a-Al2O3/a-InGaZnO4 stack, In atom (bonded to 6 O at 2.08 to 2.41 Å; 2.8 Å from the defect's centre; 0.7 Å into the amorphous InGaZnO4 from the interface) at an O vacancy with added N (charge +5; 1.9 Å into the amorphous InGaZnO4 from the interface) in a stack
functional: DFT-HSE06
remark: one small model of the interface; includes a wider rearrangement of the stack; an unsure alignment; atoms move off their sites; the passivant doesn't stay bonded at the defect
In IAO charge (ground state): 1.18 e